Calculated properties

amorphous In-Ga oxide (In:Ga = 1:5), In atom (bonded to 5 O at 2.09 to 2.15 Å), defect-free, quenched sample 1; LAK on r2SCAN geometries (remark: such values missed their lab check, which had only other elements; a learned potential made the glass); QCC C_Q for In-115: 124 MHz
amorphous InGaZnO_x (In/Ga/Zn molar ratio 2/1/1), In atom (bonded to 6 O; 2.46 Å from the defect) at an O vacancy (charge +2; the missing O was bonded to 3 In; nearest metals In at 2.2 Å, In at 2.5 Å, Ga at 2.7 Å, Zn at 2.7 Å and Zn at 2.8 Å); r2SCAN (remark: such values missed their lab check, which had only other elements; a learned potential made the glass; includes a lasting rearrangement of the glass); QCC C_Q for In-115: 213 MHz; quadrupolar asymmetry parameter η$_{Q}$: 0.76
a-InZnO (In:Zn = 2:1), In atom (bonded to 6 O at 2.10 to 2.62 Å), defect-free, melt-quenched sample 1; r2SCAN (remark: such values missed their lab check, which had only other elements; a learned potential made the glass; the sign means little, as η is near 1); QCC C_Q for In-115: 201 MHz; quadrupolar asymmetry parameter η$_{Q}$: 0.91
amorphous In-Ga-Zn oxide (In:Ga:Zn = 10:1:1), In atom (bonded to 5 O; 3.85 Å from the defect) at interstitial H (charge +1; as a hydroxyl; nearest metals In at 2.6 Å, In at 2.7 Å, In at 2.8 Å, Ga at 3.0 Å and In at 3.2 Å); HSE06 on r2SCAN geometries (remark: such values missed their lab check, which had only other elements; a learned potential made the glass; the sign means little, as η is near 1); QCC C_Q for In-115: 334 MHz
amorphous In-Ga-Zn oxide (In:Ga:Zn = 5:1:6), In atom (bonded to 4 O and 1 H; to 5 O without the defect; 1.89 Å from the defect) at an O vacancy holding one H (charge +1; as H on metal; the missing O was bonded to 1 In, 1 Ga and 1 Zn; nearest metals Ga at 1.8 Å, In at 2.0 Å, Zn at 2.8 Å, In at 3.4 Å and Zn at 3.7 Å); r2SCAN (remark: such values missed their lab check, which had only other elements; a learned potential made the glass); QCC C_Q for In-115: -247 MHz; quadrupolar asymmetry parameter η$_{Q}$: 0.54
low-density amorphous InGaZnO$_{4}$ (5.53 g/cm³), In atom (bonded to 6 O at 2.05 to 2.34 Å), defect-free, melt-quenched sample 5; HSE06 on r2SCAN geometries (remark: such values missed their lab check, which had only other elements; a learned potential made the glass); QCC C_Q for In-115: 147 MHz
amorphous-phase In$_{2}$O$_{3}$, In atom (bonded to 5 O; 3.37 Å from the defect) at interstitial H (charge -1; as H on metal; nearest metals In at 1.8 Å, In at 2.2 Å, In at 2.8 Å, In at 3.4 Å and In at 3.5 Å); r2SCAN (remark: such values missed their lab check, which had only other elements; a learned potential made the glass; usually not the lowest form at this charge); QCC C_Q for In-115: 329 MHz; quadrupolar asymmetry parameter η$_{Q}$: 0.65
amorphous In-Zn oxide (In:Zn = 1:1), In atom (bonded to 5 O at 1.99 to 2.23 Å), defect-free, quenched sample 1; HSE06 on r2SCAN geometries (remark: such values missed their lab check, which had only other elements; a learned potential made the glass); QCC C_Q for In-115: -275 MHz
amorphous InGaZnO_x (In/Ga/Zn molar ratio 4/2/3), In atom (bonded to 5 O; 2.52 Å from the defect) at an O vacancy holding one H (charge +1; as H on metal; the missing O was bonded to 2 In and 2 Ga; nearest metals Ga at 1.8 Å, Ga at 2.1 Å, In at 2.5 Å, In at 2.5 Å and Zn at 3.2 Å); r2SCAN (remark: such values missed their lab check, which had only other elements; a learned potential made the glass); QCC C_Q for In-115: -98 MHz; quadrupolar asymmetry parameter η$_{Q}$: 0.68
amorphous InGaZnO_x (In/Ga/Zn molar ratio 1/3/6), In atom (bonded to 6 O; 3.67 Å from the defect) at interstitial H (charge -1; as H on metal; nearest metals Zn at 1.7 Å, Zn at 1.7 Å, Zn at 2.9 Å, Ga at 3.0 Å and Zn at 3.3 Å); LAK on r2SCAN geometries (remark: such values missed their lab check, which had only other elements; a learned potential made the glass; usually not the lowest form at this charge; includes a lasting rearrangement of the glass; the sign means little, as η is near 1); QCC C_Q for In-115: 59 MHz
amorphous In-Ga-Zn oxide (In:Ga:Zn = 3:1:2), In atom (bonded to 6 O; 2.61 Å from the defect) at an O vacancy holding two H (charge +2; as one H on metal and a hydroxyl; the missing O was bonded to 1 In, 1 Ga and 2 Zn; nearest metals Zn at 1.7 Å, Ga at 2.0 Å, Zn at 2.1 Å, In at 3.0 Å and Ga at 3.4 Å); HSE06 on r2SCAN geometries (remark: such values missed their lab check, which had only other elements; a learned potential made the glass; includes a lasting rearrangement of the glass); QCC C_Q for In-115: 303 MHz
amorphous InGaZnO_x (In/Ga/Zn molar ratio 2/1/3), In atom (with a share of the trapped electrons; neighbours O at 2.09, 2.16, 2.29 and 2.58 Å; nearest metal In at 2.76 Å; 2.74 Å from the defect) at an O vacancy holding one H (charge -1; as H on metal; the missing O was bonded to 1 In and 2 Zn; nearest metals Zn at 1.9 Å, Zn at 2.2 Å, In at 2.4 Å, In at 2.8 Å and Zn at 3.1 Å); r2SCAN (remark: such values missed their lab check, which had only other elements; a learned potential made the glass; it may ionize in a larger cell; metals trap two of the electrons, and in HSE06 such forms are almost never as stable as charge +1); QCC C_Q for In-115: 328 MHz; quadrupolar asymmetry parameter η$_{Q}$: 0.76